Simulation summary

When GaMn6CrN2 [No. 123] is calculated with r2SCAN meta-GGA, the reflectance at 450 nm is 43 %, the reflectance at 550 nm is 43 %, the reflectance at 633 nm is 44 % and the reflectance at 650 nm is 44 %.